compound; space group; expt.; theory; G [GPa]; Young's modulus [GPa]; transverse contraction ratio; density ρ [g/cm^3]; bulk modulus [GPa]; AU
BaAg₂SnSe₄ (barium silver tin selenide); No. 40; BaAg2SnSe4 (orthorhombic, I222): density 5.941 g/cm³ (X-ray density); r2SCAN+rVV10; 16.5; 43.4; 0.32; 5.72; 38.5; 0.25